First-principles data

Compound & Symmetry & Theory & Result \\
\hline
KMn6(P3O10)(P2O7)2 & #11 & r2SCAN+U & average K Bader charge 0.89 e; average Mn Bader charge 1.62 e; average P Bader charge 3.88 e; average O Bader charge -1.58 e \\
KLiFe2I8 & #12 & r2SCAN+U+rVV10 & average K Bader charge 0.86 e; average Li Bader charge 0.91 e; average Fe Bader charge 1.16 e; average I Bader charge -0.51 e \\